{"formula": "TeY", "sg": "P-6m2", "xc": "PBEsol", "heat of formation [eV atom⁻¹]": -1.36}
{"formula": "NRuW", "sg": "P4/nmm", "case": "uniaxial strain ∥ [100]: +2.4%", "xc": "LDA", "electronic DOS in a window of about ±0.2 eV centered on the Fermi energy [states/eV per atom]": 0.706}